- Cs2SiH6 [#225]: LDA ΔHf -0.4 eV/atom
- TiWInC [#186]: r²SCAN ΔHf -0.4 eV/atom
- IrCo2PdGa4 [#5]: HSE06 (remark: doubtful: it includes the strain energy of another functional's geometry) ΔHf -0.5 eV/atom
- Cr3W6Re2 [#12]: PET-OMat-S (machine-learned potential) ΔHf 0.1 eV/atom
- ZrCrIr6 [#123]: LDA ΔHf -0.4 eV/atom
- Bi3AsS3 [#11]: WC (remark: doubtful: it includes the strain energy of another functional's geometry) ΔHf -0.3 eV/atom
- Sr2MgPd4Sb3 [#115]: PET-OMat-S (machine-learned potential) ΔHf -0.8 eV/atom
- PtSeTe [#12]: rVV10 ΔHf -0.3 eV/atom
- Pt2AgCu4 [#160]: BEEF-vdW (remark: doubtful: it includes the strain energy of another functional's geometry) ΔHf 0.0 eV/atom
- MgCdHg2Se4 [P3m1]: LDA (remark: doubtful: it includes the strain energy of another functional's geometry) ΔHf -0.5 eV/atom
- ordered ScRh2Ga0.5Al0.5 [#123]: rev-vdW-DF2 ΔHf -1.1 eV/atom
- Sc3Cu4 [#139]: r²SCAN ΔHf -0.2 eV/atom